DFT results

## Ni2Pt4RuIrMo8 (Imm2)
DFT-PBEsol results
E_f: -0.1 eV per atom

## NbCs2Br2I4 (C2/m)
PET-MAD-S 1.6 (machine-learned potential) results
E_f: -1.4 eV per atom

## NiZr4S8 (C2/m)
PET-OMat-S (machine-learned potential) results
E_f: -1.4 eV per atom

## Ga5Al3P4As4 (P-1)
PET-OMat-S (machine-learned potential) results
E_f: -0.1 eV per atom

## Zr5C4N (Immm)
DFT-PBEsol results
E_f: -1.2 eV per atom

## PdScP (Pnma)
vdW-DF-C09 results
remark: doubtful: it includes the strain energy of another functional's geometry
E_f: -1.3 eV per atom

## GeSi5 (Pmn21)
DFT (LDA) results
remark: doubtful: it includes the strain energy of another functional's geometry
E_f: 0.0 eV per atom

## InSc3Ca2O8 (Cm)
r²SCAN+rVV10 results
remark: doubtful: it includes the strain energy of another functional's geometry
E_f: -3.4 eV per atom

## ordered Cd0.5Zn0.5Se (Pmn2_1)
hybrid DFT (HSE06) results
E_f: -0.8 eV per atom

## Sn2Zn2Sr (P2_1/m)
PET-OMat-S (machine-learned potential) results
E_f: -0.4 eV per atom

## Sn6PtSr2 (P-3m1)
PET-MAD-S 1.6 (machine-learned potential) results
E_f: -0.5 eV per atom

## K5H3F2 (C2/m)
SevenNet-0+D3(BJ) (machine-learned potential) results
E_f: -1.3 eV per atom

## Ni2CoMo2Si4 (Imm2)
DFT-PBEsol results
E_f: -0.2 eV per atom

## In2Ga3As3Sb2 (Cm)
DFT (r2SCAN) results
E_f: -0.3 eV per atom

## CoMgK2H6 (P-3m1)
DFT (LDA) results
remark: doubtful: it includes the strain energy of another functional's geometry
E_f: -0.4 eV per atom

## Sn3In5Au4 (R3m)
SevenNet-0 (machine-learned potential) results
E_f: -0.2 eV per atom